At the PET-MAD-S 1.6 (machine-learned potential) level, arsenic at the antimony position (As<sub>Sb</sub>) (next to 1 Ga and 3 In) in In<sub>3</sub>Ga<sub>2</sub>AlSb<sub>6</sub> (space group Pm) (1 in every 12 substituted) shows a substitution energy E<sub>sub</sub> of -0.28 eV.
According to rVV10, antimony at the tellurium position (Sb<sub>Te</sub>) (next to 1 Hg and 3 Zn) in HgZnSTe (space group P2) (1 in every 6 substituted) has a substitution energy E<sub>sub</sub> of 1.12 eV.
At the PET-MAD-S 1.6 (machine-learned potential) level, copper at the gold position (Cu<sub>Au</sub>) (6-fold site) in Ni<sub>3</sub>Au<sub>3</sub>Te<sub>8</sub> (space group R-3m) (1 in every 6 substituted) shows a substitution energy E<sub>sub</sub> of -0.04 eV.
At the r2SCAN+rVV10 level, Ba substituting for Sr (site 2 of 2) in Sr3Ti2RuO9 (space group P-3m1) (1 in 6) shows a substitution energy E<sub>sub</sub> of 0.22 eV.
At the r2SCAN+SOC level, As substituting for Te in Ti2Te3 (space group R-3) (1 in 18) (remark: doubtful: it includes the strain energy of another functional's geometry) shows a substitution energy E<sub>sub</sub> of 0.13 eV.
At the r2SCAN+SOC level, niobium at the hafnium position (Nb<sub>Hf</sub>) in HfTi<sub>5</sub>AlC<sub>3</sub> (space group R3m) (1 in every 4 substituted) (remark: doubtful: it includes the strain energy of another functional's geometry) shows a substitution energy E<sub>sub</sub> of 0.09 eV.
At the DFT-PBEsol level, Pd substituting for Ni (site 2 of 3) in Fe3Ni5 (space group Cmmm) (1 in 20) shows a substitution energy E<sub>sub</sub> of 0.26 eV.
According to DFT-PBEsol, Sb substituting for Co in TaCo2Al (space group Fm-3m) (1 in 16) has a substitution energy E<sub>sub</sub> of 3.75 eV.
According to r2SCAN+D3(BJ), thallium at the gallium position (Tl<sub>Ga</sub>) in MgGa<sub>2</sub>SnAs<sub>4</sub> (space group I-42m) (1 in every 8 substituted) (remark: doubtful: it includes the strain energy of another functional's geometry) has a substitution energy E<sub>sub</sub> of 1.06 eV.
At the r2SCAN+D3(BJ)-ATM level, Sc substituting for Ca in rock-salt CaO (space group Fm-3m) (1 in 16) (remark: doubtful) shows a substitution energy E<sub>sub</sub> of 0.68 eV.
At the optPBE-vdW level, calcium at the barium position (Ca<sub>Ba</sub>) in BaIrGe (space group P2<sub>1</sub>3) (1 in every 8 substituted) shows a substitution energy E<sub>sub</sub> of 0.24 eV.
At the OFR2 level, palladium at the platinum position (Pd<sub>Pt</sub>) in Y<sub>4</sub>Rh<sub>3</sub>Pt (space group P4/mmm) (1 in every 4 substituted) (remark: doubtful: it includes the strain energy of another functional's geometry) shows a substitution energy E<sub>sub</sub> of 0.69 eV.
At the DFT (r2SCAN) level, antimony at the silicon position (Sb<sub>Si</sub>) (site 1 of 4) in Sn<sub>4</sub>Si<sub>4</sub>C<sub>3</sub>Ge<sub>5</sub> (space group P1) (1 in every 8 substituted) shows a substitution energy E<sub>sub</sub> of 0.26 eV.
At the DFT-PBEsol level, selenium at the carbon position (Se<sub>C</sub>) in Al<sub>4</sub>CO<sub>4</sub> (space group Cmc2<sub>1</sub>) (1 in every 6 substituted) shows a substitution energy E<sub>sub</sub> of 3.56 eV.
At the DFT (r2SCAN) level, aluminum at the gallium position (Al<sub>Ga</sub>) (site 2 of 2) in In<sub>4</sub>Ga<sub>3</sub>Sb<sub>7</sub> (space group I-4m2) (1 in every 6 substituted) shows a substitution energy E<sub>sub</sub> of -0.07 eV.
At the r2SCAN+SOC level, copper at the magnesium position (Cu<sub>Mg</sub>) (10-fold site) in BaMg<sub>9</sub>Al<sub>3</sub> (space group C2/m) (1 in every 36 substituted) (remark: doubtful: it includes the strain energy of another functional's geometry) shows a substitution energy E<sub>sub</sub> of -0.11 eV.